First-principles data

As2C2F12N2Te4 [P21/c], under 1 GPa / LDA (remark: doubtful) / hole effective mass mh* harmonically averaged over directions 3.682 m0
LiAlZr2O6 [Pmm2] / PBEsol (remark: doubtful) / hole effective mass mh* harmonically averaged over directions 1.805 m0
BaCs2O2 [P-1] / PBEsol / hole effective mass mh* harmonically averaged over directions 2.612 m0
CIN [P4/nmm] / optB88-vdW (remark: doubtful) / hole effective mass mh* harmonically averaged over directions 1.927 m0
Ag2C2O6Zn [P-3] / r²SCAN (remark: doubtful) / hole effective mass mh* harmonically averaged over directions 2.062 m0
Ag2AlGaS4 [I-42m] / WC / hole effective mass mh* harmonically averaged over directions 0.416 m0
HfO8Ti2Zr [Cm], under biaxial strain of -1.6% in the (001) plane / PBEsol / hole effective mass mh* harmonically averaged over directions 1.759 m0 / strain energy per atom 4.867 meV/atom / average in-plane normal stress (+ tensile, − compressive) -2.954 GPa
O9Si4Sn [C2] / PBEsol / hole effective mass mh* harmonically averaged over directions 2.832 m0 / G_Hill 65.26 GPa / Hill Young's modulus EH 166.8 GPa / Poisson's ratio (Voigt–Reuss–Hill average) 0.278 / vL (polycrystal) 7.285 km/s
I6In2NaY [R3] / PBEsol / hole effective mass mh* harmonically averaged over directions 1.383 m0 / G_Hill 3.56 GPa / Hill Young's modulus EH 9.86 GPa / C11 21.55 GPa / C12 16.48 GPa
GeLi8O8Sn [Amm2], +3% shear, axes [010] and [001] / PBEsol / hole effective mass mh* harmonically averaged over directions 1.509 m0 / median photon energy hν for optical transitions 9.076 eV / strain energy per atom 1.165 meV/atom / shear stress component 1.235 GPa
lead tetroxide (Pb3O4) [Pbam], under 3 GPa / LDA / hole effective mass mh* harmonically averaged over directions 0.438 m0
SSe5W3 [Cm] / r²SCAN+D3(BJ) / hole effective mass mh* harmonically averaged over directions 0.792 m0
H3Se2 [P1], under 3 GPa / TASK / hole effective mass mh* harmonically averaged over directions 0.984 m0
Bi2CuKO2Se2 [P-4m2] / PBEsol (remark: doubtful) / hole effective mass mh* harmonically averaged over directions 0.763 m0
silver tetracyanoborate (AgBC4N4) [P-43m] / GLLB-SC (remark: doubtful) / hole effective mass mh* harmonically averaged over directions 4.391 m0
Cu2MgSSe3Si [Cm] / r²SCAN / hole effective mass mh* harmonically averaged over directions 0.517 m0